First-principles data

Calculations on K4TlLa3S8 [R-3m] with hybrid DFT (HSE06) yield a computed band gap of 1.2 eV.
Calculations on Y<sub>3</sub>CoGe<sub>2</sub> [Pnma] with DFT (r2SCAN) yield a V<sub>zz</sub>(Co) of 9.13 ×10²¹ V/m², an electric field gradient asymmetry η at the cobalt nucleus of 0.04, an unsigned quadrupole coupling constant (QCC) of Co of 92.7 MHz and a Co NQR frequency ν<sub>NQR</sub> (highest line) of 19.9 MHz.
Calculations on Sr<sub>2</sub>Ir<sub>2</sub>InSn<sub>3</sub> [Cm] with DFT (r2SCAN) yield a shear modulus G of 37.0 GPa, an elastic modulus of 93.9 GPa, a Poisson ratio (ν) of 0.27, a D<sub>calc</sub> of 8.80 g/cm³, a bulk modulus (K) of 64.2 GPa and a universal anisotropy of 0.77.
Calculations on Y<sub>4</sub>GaPTe<sub>2</sub> [P2/m] with r²SCAN+rVV10 yield a bare intraband plasma frequency ħω_p of 2.18 eV, a smallest eigenvalue of the unscreened plasma frequency tensor of 1.88 eV, an energy of the lowest plasmon mode of 15.68 eV, a fraction of incident sunlight absorbed by an opaque specimen of 61 %, a T<sub>lum</sub> (film thickness 10 nm) of 49 % and a hyperbolic spectral bandwidth Δ(ħω) of 0.00 eV.